Simulation summary

| Compound | Symmetry | Case | Functional | Remark | Specific surface energy [J/m²] |
|---|---|---|---|---|---|
| TaGe2 | P6222 | (10-10) surface | PBEsol | - | 1.82 |
| (10-13) Cl6InV2 surface | No. 162 | - | r²SCAN | - | 0.17 |
| (210) Gd3InN surface | No. 221 | - | r²SCAN | - | 1.33 |
| (100) PtSr2Zn3 surface | No. 69 | - | r²SCAN | - | 0.77 |
| (114) Al2Ni surface | No. 139 | non-spin-polarized | r²SCAN | - | 1.73 |
| (041) GaOSc4 surface | No. 63 | - | r²SCAN | perhaps lowered by a distortion | 1.21 |
| (11-20) CdSnTb surface | No. 194 | - | r²SCAN | - | 0.97 |
| (211) O2Po surface | No. 225 | - | r²SCAN | perhaps lowered by a distortion | 0.60 |
| (211) Al2Gd surface | No. 227 | - | r²SCAN | - | 1.37 |
| BaTe3O7 | P21/c | (010) surface | r²SCAN | - | 0.42 |
| iridarsenite (IrAs2) | P21/c | (100) surface | r²SCAN | - | 1.23 |
| (110) wurtzite-derived Mg2N3Sb surface | - | - | r²SCAN | - | 1.76 |